DFT results

Ni3AgCu2Sn2 [Cmmm, #65] by GGA-PBEsol → DOS near E_F (about ±0.4 eV) 0.519 states/eV per atom
RuCo2NiSi8 [C2/m, #12], +0.5% biaxial strain in the (010) plane by GGA-PBE (remark: doubtful: the average over energy may be far from the value at the Fermi level itself, and can even change the other way) → DOS near E_F (about ±0.4 eV) 0.375 states/eV per atom
W2Mo2Ge3Si5 [Pm, #6] by GGA-PBEsol → DOS near E_F (about ±0.4 eV) 0.166 states/eV per atom
Ti3MoAl8 [Imm2, #44], -1.5% biaxial strain in the (001) plane by r²SCAN → DOS near E_F (about ±0.4 eV) 0.490 states/eV per atom, energy relative to the unstrained structure 5.714 meV per atom, mean in-plane stress σ_∥ (positive = tensile) -3.814 GPa
Ta3WC4 [C2/m], C2/m order with 46% unlike pairs by GGA-PBE → DOS near E_F (about ±0.4 eV) 0.287 states/eV per atom, energy per atom referenced to the C2/c atomic arrangement -1.128 meV per atom
WMoN2 [P3m1, #156], -1.2% biaxial strain in the (0001) plane by GGA-PBE → DOS near E_F (about ±0.4 eV) 0.677 states/eV per atom, energy relative to the unstrained structure 4.076 meV per atom, mean in-plane stress σ_∥ (positive = tensile) -4.866 GPa
Ni8Ge3Si [Imm2, #44] by GGA-PBE → DOS near E_F (about ±0.4 eV) 0.531 states/eV per atom
Al3B5Sb8 [P3m1, #156] by optB88-vdW → DOS near E_F (about ±0.4 eV) 0.379 states/eV per atom
WMoAl10 [P312, #149], -1% uniaxial strain along [11-20] by GGA-PBE → DOS near E_F (about ±0.4 eV) 0.189 states/eV per atom
Ta2Mo2SeTe7 [Pm, #6], +0.75% biaxial strain in the (001) plane by rVV10 → DOS near E_F (about ±0.4 eV) 0.488 states/eV per atom, energy relative to the unstrained structure 1.097 meV per atom, mean in-plane stress σ_∥ (positive = tensile) 0.959 GPa
PtAu [Imma] by RPBE → DOS near E_F (about ±0.4 eV) 0.742 states/eV per atom
AuCu9Ga2 [P3m1, #156], +0.8% biaxial strain in the (0001) plane by PBE+D3(BJ) (remark: doubtful) → DOS near E_F (about ±0.4 eV) 0.323 states/eV per atom